First-principles data

| Formula | Symmetry | Case | Functional | Remark | Result |
|---|---|---|---|---|---|
| trigonal Mg2Pd3Sn | P-3m1 | - | PBEsol+SOC | - | density of states within about 0.2 eV of the Fermi level 0.350 states/eV per atom |
| cubic Au3In | Pm-3m | - | mBEEF | - | density of states within about 0.2 eV of the Fermi level 0.294 states/eV per atom; mean Fermi velocity 12.52 10⁵ m/s |
| Co3Si | P63/mmc | +3% biaxial strain in the (10-10) plane | hybrid DFT (HSE06) | - | density of states within about 0.2 eV of the Fermi level 0.504 states/eV per atom; energy relative to the unstrained cell 28.74 meV/atom; mean in-plane stress, positive in tension 14.63 GPa |
| cubic NbIrNiAl | F-43m | - | hybrid DFT (HSE06) | - | density of states within about 0.2 eV of the Fermi level 0.838 states/eV per atom; mean Fermi velocity 2.565 10⁵ m/s |
| tetragonal Y4Ge2N | I4/mmm | - | HISS | - | density of states within about 0.2 eV of the Fermi level 0.627 states/eV per atom |
| TaIr5 | Cmmm | - | r2SCAN+rVV10+SOC | - | density of states within about 0.2 eV of the Fermi level 0.556 states/eV per atom |
| PtAu2 | C2/m | +2.4% uniaxial strain along [100] | r2SCAN+SOC | - | density of states within about 0.2 eV of the Fermi level 0.480 states/eV per atom; uniaxial stress, positive in tension 1.306 GPa |
| hexagonal TaNi6Cu | P-6m2 | - | HISS | - | density of states within about 0.2 eV of the Fermi level 0.257 states/eV per atom |
| cubic AgTeF6 | Fm-3m | (111) in-plane biaxial strain of +1.6% | r2SCAN+rVV10 | - | density of states within about 0.2 eV of the Fermi level 0.175 states/eV per atom |
| trigonal BaLaCu2As2 | P-3m1 | - | SCAN | - | density of states within about 0.2 eV of the Fermi level 0.511 states/eV per atom |
| monoclinic PdNiTe4 | P2/m | +4.5% [001]/[010] shear strain | DFT-LDA | - | density of states within about 0.2 eV of the Fermi level 0.460 states/eV per atom; energy relative to the unstrained cell 6.737 meV/atom; shear stress 2.095 GPa |
| orthorhombic Ta5W | Cmmm | - | LAK | - | density of states within about 0.2 eV of the Fermi level 1.006 states/eV per atom |
| trigonal Pt7Ni2 | P-31m | P = 5 GPa | r2SCAN+rVV10 | - | density of states within about 0.2 eV of the Fermi level 0.876 states/eV per atom; largest spin moment on one atom 1.196 μB |
| tetragonal YGaAl2 | P4/mmm | - | hybrid DFT (HSE06) | - | density of states within about 0.2 eV of the Fermi level 0.346 states/eV per atom; shear modulus (Hill average) 58.15 GPa; Young's modulus (Hill average) 139.0 GPa; elastic constant C11 162.3 GPa; elastic constant C12 41.51 GPa; elastic constant C13 33.55 GPa |
| trigonal Mn3Al2Sn | P-3m1 | - | DFT (PBEsol) | - | density of states within about 0.2 eV of the Fermi level 1.063 states/eV per atom; spin polarisation near the Fermi level -82.58 %; shear modulus (Hill average) 37.07 GPa; Young's modulus (Hill average) 103.5 GPa; elastic constant C11 265.7 GPa; elastic constant C12 132.3 GPa |
| tetragonal SrGa3Si | I4mm | fixed SrAl3Si cell | hybrid DFT (HSE06) | doubtful | density of states within about 0.2 eV of the Fermi level 0.241 states/eV per atom |